DFT results

Formula	Case	Method	Remark	Result
non-crystalline Al3O3N	reaction Al-N + H2O → Al-OH + H-N of one molecule with one Al-N bond, at one 1.87 Å bond picked for a low transition state, with the attacked Al bonded to 3 O and 1 N, and the leaving N to 4 Al at angles of 87°, 116° and 129° to the bond, at the transition state	r²SCAN+rVV10	a learned potential made the glass; other bonds change too; the attacked bond doesn't fully break	Bader charge of the attacked Al 2.47 e; Bader charge of the leaving N -2.19 e; Bader charge of the molecule's O -1.42 e; Bader charge of the transferred H 0.50 e
non-crystalline Al2O3	reaction Al-O + NH3 → Al-NH2 + H-O of one molecule with one Al-O bond, at one 1.91 Å bond picked as typical, with the attacked Al bonded to 5 O, and the leaving O to 4 Al at angles of 91°, 92° and 156° to the bond, at the transition state	r²SCAN+rVV10	a learned potential made the glass; other bonds change too; the attacked bond doesn't fully break	Bader charge of the attacked Al 2.50 e; Bader charge of the leaving O -1.56 e; Bader charge of the molecule's N -1.55 e; Bader charge of the transferred H 0.60 e
non-crystalline AlN	reaction Al-N + H2 → Al-H + H-N of one molecule with one Al-N bond, at one 1.79 Å bond picked for a low product, with the attacked Al bonded to 4 N, and the leaving N to 3 Al at angles of 107° and 136° to the bond, at the transition state	r²SCAN+rVV10	a learned potential made the glass; the attacked bond doesn't fully break	Bader charge of the attacked Al 2.42 e; Bader charge of the leaving N -2.29 e; Bader charge of the molecule's attacking H 0.08 e; Bader charge of the transferred H -0.29 e
amorphous HfAl2O5	reaction Al-O + H2O → Al-OH + H-O of one molecule with one Al-O bond, at one 1.96 Å bond picked as typical, with the attacked Al bonded to 6 O, and the leaving O to 4 Al at angles of 92°, 102° and 166° to the bond, before the molecule comes	r²SCAN+rVV10	a learned potential made the glass	Bader charge of the attacked Al 2.52 e; Bader charge of the leaving O -1.67 e
amorphous Al2SiO5	reaction Al-O + HF → Al-F + H-O of one molecule with one Al-O bond, at one 1.75 Å bond picked as typical, with the attacked Al bonded to 4 O, and the leaving O to 3 Al at angles of 93° and 146° to the bond, in the product	r²SCAN+rVV10	a learned potential made the glass; other bonds change too	Bader charge of the attacked Al 2.50 e; Bader charge of the leaving O -1.51 e; Bader charge of the molecule's F -0.89 e; Bader charge of the transferred H 0.66 e
non-crystalline Zr2Al2O7	reaction Al-O + H2O → Al-OH + H-O of one molecule with one Al-O bond, at one 1.82 Å bond picked as typical, with the attacked Al bonded to 5 O, and the leaving O to 1 Al and 2 Zr at angles of 108° and 136° to the bond, before the molecule comes	r²SCAN+rVV10	a learned potential made the glass	Bader charge of the attacked Al 2.51 e; Bader charge of the leaving O -1.40 e
non-crystalline MgAl2O4	reaction Al-O + H2O → Al-OH + H-O of one molecule with one Al-O bond, at one 1.82 Å bond picked as typical, with the attacked Al bonded to 5 O, and the leaving O to 2 Al and 1 Mg at angles of 98° and 116° to the bond, in the product	r²SCAN+rVV10	a learned potential made the glass; other bonds change too; the molecule falls apart with no barrier	Bader charge of the attacked Al 2.49 e; Bader charge of the leaving O -1.54 e; Bader charge of the molecule's O -1.49 e; Bader charge of the transferred H 0.65 e